Calculated properties

According to DFT-r2SCAN, a Si vacancy near the interface of HfSiO4 on Si(001) (1.8 Å into the Si from interface 1, the upper (001) face of Si against HfSiO4, at a site bonded to 4 Si, Fermi level at the VBM of Si, against Si) (remark: one site in one model; the defect moves or rebonds away from this site; not checked against measurements) has a formation energy (q = +1) of 2.48 eV. At the r2SCAN + Kubo-Greenwood on PBEsol geometries level, disorder due to antisite defects in orthorhombic CaSi (calcium monosilicide) (space group Cmcm, no. 63) (long-range order parameter 0.75, where 1 is ordered and 0 random, atoms at rest, averaged over directions) (remark: not checked against measurements; the true value may be far higher, owing to localization; the host has few or slow carriers, so it may be off severalfold; the lattice partly rebuilt itself on relaxing; a cell changed shape, which a film might not allow) shows a residual (zero-temperature) resistivity of 694 uOhm cm. According to LAK on r2SCAN geometries, a Ga atom (bonded to 4 O; 3.34 Å from the defect) at an O vacancy (charge 0; the missing O was bonded to 1 Ga and 3 Zn; nearest metals Zn at 1.4 Å, Ga at 1.6 Å, Zn at 2.4 Å, Zn at 2.6 Å and Zn at 3.3 Å) in In-Ga-Zn oxide (amorphous, 1:3:6 metal atomic ratio) (remark: such values missed their lab check; a learned potential made the glass; includes a lasting rearrangement of the glass) has a nuclear quadrupole coupling constant C_Q of ⁷¹Ga of 15.7 MHz. According to r2SCAN+rVV10, a Hf atom (in C4H13HfN2O; bonded to 2 N and O, and to 2 O of the surface) of the adsorbed product of the step O-Hf(NMe2)3* + H2O → O-Hf(NMe2)2(OH)* + HNMe2 (earlier: Hf(NMe2)4 binds at O-H and loses NMe2 as HNMe2) on ZrO2(-111) (monoclinic, hydroxylated, bridging OH at 4.5 nm⁻²) (coverage 0.75 per nm²) (remark: the product may have lower forms) has a length of the shortest hafnium–nitrogen bond of 2.06 Å, a maximum Hf–N bond length of 2.16 Å, a Hf-O bond distance of 2.09 Å, a min. Hf-O bond length (to surface) of 1.89 Å, a maximum bond length r_max(Hf–O_surf) of 2.17 Å and a Δz above the uppermost heavy atom of the adsorbate-free surface of 1.1 Å. According to DFT-PBEsol, the band of the O-H stretch of hydrogen-bonded OH bonded to Si (one mode per cell) at the reacting site after the step O-H* + SiMe3(NMe2) → O-SiMe3* + HNMe2 on β-Si3N4(0001) with 6.0 OH and 6.0 NH per nm² (1.5 nm² cell) (remark: the product may have lower forms) has a bond length averaged over the stretching bonds of 1.000 Å. According to r2SCAN+rVV10, wurtzite Al0.75Sc0.25N with Hf on 2.08% of the cation sites and C on 2.08% of the anion sites (stress-free, one quasi-random Al35Sc12HfCN47 cell, lowest unconstrained path found for polarization reversal in 48 formula units) has a volume per cation site at the transition state of 22.87 Å^3, an axial ratio c/a of the saddle-point configuration of 1.522 and a computed E_g (at the transition state) of 2.98 eV. At the r2SCAN molecular dynamics level, one impact of a neutral 25 eV He atom on bare W(100) (incident along the normal, on a line that passes 1.45 Å from W at the top and 1.35 Å from W 1.5 Å below the top, slab at 0 K, depths below the host's highest atom, negative above it) (remark: the total energy wasn't well conserved; one trajectory, not a mean) shows a total kinetic energy of the slab atoms after 409.5 fs of 5.20 eV. At the rev-vdW-DF2 level, atomic F adsorbed on Al-terminated Al3Ti(110) precovered with 10.7 C per nm² (1.4 nm² cell) (remark: this method missed its lab check on clean surfaces; the surface itself rearranges; the layer rearranges into a lower form than its reference; the layer has a lower arrangement that the search missed; may include a further rebuilding of the surface) shows a surface binding energy of the adsorbate, E_b (negative if bound) of -6.40 eV. At the r2SCAN+rVV10 level, the band of the antisymmetric N-C stretch of CH3 bonded to N (3 modes per cell) at the reacting site after the step S-H* + Hf(NMe2)4 → S-Hf(NMe2)3* + HNMe2 on Ge(100)-(2×1), with one SH and one H on each dimer, and every SH on the same side of the row (1.3 nm² cell) (remark: not checked against measurements; the product may have lower forms) shows an I_IR per cell (E ⊥ surface) of 26 km/mol. According to PBE0-D3(BJ)//ωB97X-D3(BJ), the gas-phase dissociative electron attachment e⁻ + Zr(NMe2)3(O2CH) → Zr(NMe2)3 + O2CH⁻ (remark: not checked against measurements) has a thermochemical threshold at 0 K of 2.12 eV. At the optB88-vdW//rev-vdW-DF2 level, the surface reaction COOH_ads → CO2_ads + H_ads on Rh(211) with 5.6 × 10¹⁴ cm⁻² of preadsorbed CO (1.07 nm² cell) (remark: the same calculation in rev-vdW-DF2 missed its lab check on clean surfaces' barriers; the barrier may be too high, as the path starts above the reactants' lowest state; it binds differently on the clean surface) shows a transition-state destabilisation relative to the clean surface, both energies referenced to the gas (positive = less stable) of 0.26 eV. At the r2SCAN+rVV10//rev-vdW-DF2 level, CH2CHCH adsorbed on Al/Cu-terminated η2-CuAl(001) (axes b < c < a) (remark: the same calculation in rev-vdW-DF2 missed its lab check) shows an E_f (vs. CH4(g), H2(g)) of 3.11 eV. At the DFT-r2SCAN level, Zn on Si's site at the 30° Shockley partial in Si (space group Fd-3m) (Burgers vector 1/6⟨112⟩, line along ⟨110⟩, glide plane (111), core structure: glide set, with its core atoms paired along the line, one defect per 15.4 Å of line) (remark: this method missed its lab check) shows an E_b to the dislocation (E_b > 0 attractive), E_F at midgap, q_core = 0, q_bulk = -1 of 0.82 eV, a defect–dislocation binding energy for q = 0, positive for attraction of 1.05 eV, a defect–dislocation binding energy for q = -1, positive for attraction of 0.75 eV and a defect–dislocation binding energy for q = -2, positive for attraction of 0.41 eV. At the DFT-HSE06 level, Ti-site Sc in rhombohedral barium metatitanate (remark: less sure for a partly filled d or f shell; the host's gap is unsure; not checked against measurements) shows a transition level ε(+/−) measured from the VBM of 0.71 eV and a transition level ε(+/−) measured down from the CBM of 3.44 eV. At the rev-vdW-DF2//r2SCAN+rVV10 level, the removal of one surface atom as CoCl3(g) on Cl-adsorbed Co(0001) (θ = 6.3 Cl/nm², initially adsorbate-free surface) (0.63 nm² cell) (remark: not checked against measurements; an upper bound; its electronic state is in doubt) shows an energy of removal at the most favourable site found, using surface ligands where any are needed of 6.81 eV. At the r2SCAN with HSE06 band edges level, a Si interstitial defect in cubic ordered Mg0.25Zn0.75Se (space group P-43m, no. 215) (an ordered alloy) (remark: a lower state may be missing; the guest may have taken a host atom's site) shows an upper limit of the stable charge-state range of 4 e.